Simulation summary

| crystal | system | method | remark | result |
|---|---|---|---|---|
| the reaction CCCHCHO* → CHCHCC* + O* on Ir(100) | - | harmonic transition-state theory on r2SCAN+rVV10//rev-vdW-DF2 | the same calculation in rev-vdW-DF2 missed its lab check on barriers | log10 of the forward rate constant in s⁻¹ at 200 °C 3.8; log10 of the forward rate constant in s⁻¹ at 300 °C 5.4; log10 of the forward rate constant in s⁻¹ at 400 °C 6.5; log10 of the reverse rate constant in s⁻¹ at 300 °C, per site at unit coverages 2.0 |
| reaction Ru(CH2CHCH2)2(cod)* → Ru(CH2CHCH2)2* + cod* on Ru(0001) precovered with 10.1 H per nm² | 1.59 nm² cell, cod: 1,5-cyclooctadiene | harmonic transition-state theory on optB88-vdW//rev-vdW-DF2 | the same calculation in rev-vdW-DF2 missed its lab check on clean surfaces' barriers; the search may have missed a lower arrangement of the layer; DFT didn't follow the whole path; may be too fast, as any rise to the separated fragments isn't counted | log10 of the forward rate constant in s⁻¹ at 200 °C -3.8; log10 of the forward rate constant in s⁻¹ at 300 °C -0.7; log10 of the forward rate constant in s⁻¹ at 400 °C 1.5; log10(reaction probability per collision from the gas) at 300 °C, site blocking by the layer ignored -6.2 |